InGaZnO4 (amorphous, quench rate = 270 K/ps), O atom (bonded to 3 In and 1 Zn; 2.57 Å from the defect) at interstitial H (charge -1; as H on metal; nearest metals Ga at 1.5 Å, Zn at 2.5 Å, In at 2.6 Å, Zn at 2.9 Å and In at 3.3 Å) by LAK on r2SCAN geometries (remark: such values missed their lab check; a learned potential made the glass; usually not the lowest form at this charge; the sign means little, as η is near 1) -> ¹⁷O C_Q -2.61 MHz